When a defect pair of a substitutional tantalum impurity at the hafnium site and a substitutional magnesium impurity at the hafnium site in monoclinic HfO$_{2}$ in P2$_{1}$/c (most stable geometry for each charge state) is calculated with DD-r2SCAN (remark: the pair may not be bound; not checked against measurements), the Ω$_{rel}$ for q = -3 with E$_{F}$ at the valence-band maximum is 7.1 Å³ and the relaxation volume in charge state -3 with the Fermi level at the conduction band minimum is 3.3 Å³.
We ran harmonic transition-state theory on RPBE//rev-vdW-DF2 on the splitting of surface-bound Ni(CH$_{2}$CHCH$_{2}$) into surface-bound Ni(CH$_{2}$CHCH) and H on the Al/Ni-terminated (110) face of NiAl already carrying 6.4 Al(CH$_{3}$) adsorbates per square nanometer (surface cell area 0.94 nm²) (remark: the layer rearranges into a higher form than its reference, and a lower one may exist; an adsorbed state may be short-lived) and found that its common logarithm of the rate constant of the back reaction in s⁻¹ per site, at 300 °C and unit coverages is 11.2.
When HNMe2 adsorbed on GaN(0001), with three Cl for every four top Ga atoms (0.95 intact molecules per nm²) is calculated with r2SCAN+rVV10 (remark: the slab has an unscreened polarization field), the d$_{min}$(H_ads···Cl_surf), nonbonded is 2.75 Å.
When the N-decorated V_S near the interface between amorphous SiO$_{2}$ and monolayer MoS$_{2}$ (1.5 Å from interface 1 in monolayer MoS$_{2}$) is calculated with HSE06+D3(BJ) (remark: one site in one model; not checked against measurements), the passivation reaction energy (negative if exothermic) exchanging atoms with N$_{2}$ molecules at a Fermi level at mid-gap of monolayer MoS$_{2}$ is -1.20 eV and the passivation reaction energy (negative if exothermic) from NH3, releasing 3/2 H2 (Fermi level at mid-gap of monolayer MoS2) is -0.09 eV.
When an O vacancy holding one H (charge 0; as H on metal; the missing O was bonded to 2 Ga and 1 Zn; nearest metals Ga at 1.9 Å, Ga at 2.1 Å, Zn at 2.5 Å, Zn at 2.8 Å and Zn at 2.8 Å) in a-GaZnO (Ga:Zn = 1:5) is calculated with r2SCAN (remark: not checked against measurements; a learned potential made the glass; it may ionize in a larger cell; this form is never the stable one in HSE06), the In, Ga and H hyperfine-induced ESR width (SD of the full spectrum about its centre) is 0.7 mT, the standard deviation of the full EPR spectrum due to In, Ga and H hyperfine splittings excluding the largest-contributing nucleus is 0.5 mT and the effective fraction of the ~150-atom cell over which the spin is delocalised (participation ratio) is 0.055.
When missing N atom near the interface of an Al$_{2}$O$_{3}$ film on Al$_{0.25}$Ga$_{0.75}$N(0001) (1.5 Å into the Al0.25Ga0.75N from interface 1, the Ga face, (0001), of Al0.25Ga0.75N against Al2O3, at a site bonded to 1 Al + 3 Ga, Fermi level at the VBM of Al0.25Ga0.75N, against N2 molecules) is calculated with HISS (remark: one site in one model; the defect moves or rebonds away from this site; a lower state of another sort isn't counted; not converged with the cell's size; not checked against measurements), the E$_{f}$ (q = +3) is -4.02 eV.
We ran TASK on an arsenic dangling bond with three Ga neighbours plus an added Cl atom, near the interface of a HfO$_{2}$ on GaAs(110) stack (in GaAs, 1.1 Å from interface 2 (lower (110) face of GaAs, against HfO$_{2}$)) (remark: one site in one model; a lower structure may be missing; the passivant doesn't stay bonded at the defect; the defect moves or rebonds away from this site; its depth differs with its charge; the same calculation in HSE06 missed its lab check) and found that its trap energy E$_{T}$ − E$_{V}$ for the -1/-2 transition, with respect to the GaAs valence band is 0.38 eV.
We ran non-spin-polarized r2SCAN+rVV10//rev-vdW-DF2 in VASP on the reaction Zr(CH3CH(CH2)CH3)Cl3* → ZrCl3* + CH3CH(CH2)CH3* on D023-ZrAl3(110) (remark: the same calculation in rev-vdW-DF2 missed its lab check; these minima needn't be the lowest) and found that its E$_{a}$,fwd (from the adjacent pre-TS minimum) is 0.616 eV and its reverse barrier from the local minimum just after the transition state is -0.011 eV.